DFT results

With PBEsol on HSE06 geometries, we obtain for Mg on Hf's site next to Si on Hf's site in HfO2 [Pca21] (charge -1, spin 1/2, about C1 symmetry, nucleus: Si with 6 O at 1.75 to 1.89 Å, part of the defect, 1.75 Å from the atom with the most spin) (remark: this charge is never the stable one; the electron may be partly the host's own; the isotropic part lacks core polarization) an isotropic ²⁹Si hyperfine coupling a of 28.4 MHz and an axial ²⁹Si hyperfine coupling b (A∥ = a + 2b) of -0.71 MHz.

Calculations on an extra Sc atom in hydrogenated amorphous silicon carbide (SiC:H) with 42% H (charge +3, Fermi level at mid-gap, mean over cells' lowest sites) with r²SCAN+rVV10 on r²SCAN geometries (remark: not checked against measurements; the glass is a bond-switching model; charge or spin leaves the guest in some cells; the glass settled further in some cells) yield a solution energy (against bulk Sc) of 4.10 eV and a solution energy (against a free Sc atom) of -0.10 eV.

Calculations on an O atom (bonded to 2 In and 2 Ga at 1.95 to 2.37 Å) in amorphous InGaO_x (In/Ga = 2/1) (pristine, quenched model 4) with r²SCAN with semicore states (remark: such values missed their lab check; a learned potential made the glass) yield a quadrupole coupling C_Q of ¹⁷O of -2.24 MHz.

Calculations on substitutional N on the O site in amorphous Ga-Zn-O (Ga:Zn = 5:1) (O position with first-shell Ga at 1.84, 1.88, 1.90 Å in the undefected host, EF at the CB minimum, (1/2)N2 and (1/2)O2 as energy references) with HISS (remark: a learned potential made the glass; not checked against measurements, and a related check on crystals missed; one site in one model) yield a formation energy (charge +1) of 7.28 eV and a formation energy (charge -1) of 2.77 eV.